Calculated properties

Pr3Ag4Sn4 [Immm], (011) surface, ending in PrAg over Sn | r²SCAN | E_vac − EF: 3.78 eV
(100)-oriented CoPt8 surface [I4/mmm, tetragonal], terminated by 3 Pt over CoPt2 | r²SCAN | azimuthally averaged tensile surface stress: 3.0 N/m
ferroelectric LiTaO3 [R3c], interstitial F, in the growth that favours it most | r²SCAN with HSE06 band edges | formation energy with the Fermi level at midgap: 2.61 eV
Zn2Si2As3P [C2, monoclinic], Eu-for-Zn substitution (EuZn) | r²SCAN with HSE06 band edges | (+/0) donor level above the valence band: 0.47 eV | (+/0) donor level below the conduction band: 1.32 eV
BaCa2Si3O9 [P-1, triclinic], K-for-Ba substitution (KBa) | r²SCAN with HSE06 band edges (remark: further charges may be stable) | 0–0 transition energy for electron capture starting from charge state 0: 4.84 eV | relaxation energy E_rel (electron capture, initial charge 0): 1.42 eV | average phonon energy for electron capture in charge state 0: 76 meV | lower-bound estimate of the Huang–Rhys parameter S for electron trapping in charge state 0: 18.5 | classical nonradiative multiphonon (NMP) barrier for electron capture in charge state 0: 2.06 eV | luminescence band maximum for radiative capture of an electron by the defect with charge 0: 3.42 eV
Ti4InN [Cmcm], (100) surface, ending in Ti4InN over Ti4InN | r²SCAN | γ_surf: 1.64 J m-2
FeAsS [P21/c, monoclinic], F-for-S substitution (FS) | r²SCAN with HSE06 band edges | number of unpaired electrons per defect of charge +1: 0.00 | number of unpaired electrons per defect of charge 0: 1
(10-12)-oriented Y5Ge3C surface [P63/mcm, hexagonal], terminated by Ge over Y and, on the other side, terminated by C over Ge | r²SCAN | mean surface energy γ: 1.03 J m-2 | tensile surface stress averaged over both faces and all in-plane directions: 0.0 N/m
fluorite CaF2, H-La pair (H_i–La_Ca) | r²SCAN (remark: the host may rearrange around La_Ca–H_i(-1)) | (0/−) acceptor level above the valence band: 7.67 eV
(110)-oriented LiSbF4 surface [P213, cubic], terminated by F over Li | r²SCAN | γ_surf: 0.38 J m-2
(01-1)-oriented BOS surface [P1, triclinic], terminated by 2 S over 2 B, from the bulk band edges | HSE | VBM depth below vacuum: 6.12 eV
GaVO4 [I-4], (112) surface, ending in O over 2 O, from the bulk band edges | r²SCAN | VBM depth below vacuum: 8.98 eV
MnPtAl [P63/mmc], (10-10) surface, ending in PtAl over PtAl and, on the other side, ending in 2 Mn over PtAl | r²SCAN | mean surface energy γ: 1.83 J m-2 | tensile surface stress averaged over both faces and all in-plane directions: 1.7 N/m
Sr3GeO5 [P4/ncc, tetragonal], interstitial H (H_i) | r²SCAN with HSE06 band edges | (+/−) transition level above the valence band: 3.54 eV | (+/−) transition level below the conduction band: 1.09 eV
(100)-oriented Ba3GaS4Br surface [Pnma, orthorhombic], terminated by Br over S, from the bulk band edges | HSE | VBM depth below vacuum: 6.42 eV
MgZnTeSe [R3m], N on Se's site | r²SCAN+rVV10 with HSE06 band edges | (0/−) acceptor level above the valence band: 0.11 eV | (0/−) acceptor level below the conduction band: 2.43 eV
delta-WN [P-6m2, hexagonal], dilute Y-for-W substitution (YW) | r²SCAN | dissolution enthalpy under solute-saturated conditions: 0.19 eV | misfit volume ΔV: 6.7 Å³ per solute atom
Ac3Si2S8I [C2/c, monoclinic], P-for-Si substitution (PSi) | HSE | (+/−) transition level above the valence band: 2.64 eV | (+/−) transition level below the conduction band: 1.37 eV | (−/3−) transition level above the valence band: 3.35 eV | (−/3−) transition level below the conduction band: 0.66 eV
Na2Ge3P3 [C2/m, monoclinic], Si-for-P substitution (SiP), Wyckoff 4i, x = 0.37, y = 0, z = 0.44, growth conditions giving the defect its lowest formation energy | r²SCAN with HSE06 band edges (remark: further charges may be stable) | E_form at the VBM (q = -1): 1.73 eV
(0001)-oriented Sn4P3 surface [R-3m, rhombohedral], terminated by Sn over P | r²SCAN | E_vac − EF: 4.61 eV
(101)-oriented Ba4YSbO8 surface [Cmmm, orthorhombic], terminated by O over Ba4YSbO6 | r²SCAN | onset of empty surface states below the bulk CB edge: 1.05 eV | azimuthally averaged tensile surface stress: 1.3 N/m
zinc-blende InP [F-43m], C on P's site next to S on P's site | HSE | magnetic moment (q = 0): 0 μ_B
beta-pyrochlore RbOs2O6 | r²SCAN | total magnetic moment per atom: 0.00 μB per atom
(100)-oriented Ba4Hf3S10 surface [I4/mmm, tetragonal], terminated by Ba4Hf3S10 over Ba4Hf3S10, from the bulk band edges | r²SCAN+rVV10 | electron affinity χ: 4.04 eV
ordered Mg0.5Cd0.5O [R3m, rhombohedral], Al-for-Mg substitution (AlMg), in the growth regime where the defect forms most readily | r²SCAN with HSE06 band edges | E_form at the VBM (q = +1): -2.06 eV | E_form at the VBM (q = 0): 0.06 eV
SrCuInS3 [P21/m, monoclinic], vanadium-for-Cu substitution | r²SCAN with HSE06 band edges | (2+/+) double donor level above the valence band: 0.92 eV | (2+/+) double donor level below the conduction band: 0.75 eV | (+/0) donor level above the valence band: 1.26 eV | (+/0) donor level below the conduction band: 0.40 eV | (0/−) acceptor level above the valence band: 1.46 eV | (0/−) acceptor level below the conduction band: 0.21 eV
NdSF [P4/nmm, tetragonal], missing S atom (VS) | DD-RSH-CAM (remark: further charges may be stable; 4f levels left out) | (2+/+) double donor level above the valence band: 2.50 eV | (2+/+) double donor level below the conduction band: 0.14 eV
(100)-oriented β-MnO2 surface [P42/mnm, tetragonal], terminated by O over Mn | r²SCAN+U | offset of occupied surface levels above the VB edge: 0.19 eV | azimuthally averaged tensile surface stress: 1.6 N/m
AgTaS3 [Cmcm, orthorhombic], P-for-S substitution (PS), Wyckoff site 8f, x = 0, y = 0.33, z = 0.57, optimal growth conditions for forming this defect | r²SCAN with HSE06 band edges (remark: further charges may be stable) | formation energy with the Fermi level at midgap: 1.96 eV
(20-1)-oriented Ba2Ta6O15(TeO3)2 surface [C2/m, monoclinic], terminated by half a plane of O over O | r²SCAN | displacement of surface oxygen atoms away from the middle of the slab: 0.29 angstrom
Nb3B4 [Immm, orthorhombic], Mn as a dilute alloying solute | r²SCAN (remark: it replaces Nb; with a chemical potential of -1.2 eV for the replaced atom) | heat of solution with respect to the pure elemental solute: 0.15 eV
rutile GeO2 [P42/mnm], O vacancy, in the growth that favours it most | r²SCAN with HSE06 band edges (remark: further charges may be stable) | formation energy with the Fermi level at midgap: 1.09 eV